Computed values

Q: What does OFR2 give for SrO4 (space group C2/c) (+3.6% shear strain between [100] and [010])?
A: The reflectance at 589 nm is 76.15 %, the 589 nm refractive index is 0.074, the optical extinction coefficient at a wavelength of 589 nm is 0.295, the 193 nm refractive index is 1.681 and the optical extinction coefficient at a wavelength of 193 nm is 0.278.